First-principles data

Q: What does r2SCAN meta-GGA give for the (110) face of NaBaAlTeO6 in F-43m (remark: may be polar)?
A: The surface energy is 2.0 J/m2.

Task: estimate the r2SCAN+rVV10 result for the (023) face of orthorhombic rhenium dioxide.
Answer: surface energy 2.4 J/m2

Task: estimate the r2SCAN meta-GGA result for the (0001) face of V12Cu3Ga4AlN4 in R3.
Answer: surface energy 2.6 J/m2

Task: estimate the r2SCAN+rVV10 result for the (130) face of BaHgSnTe4 in I222 (remark: may be polar).
Answer: surface energy 0.4 J/m2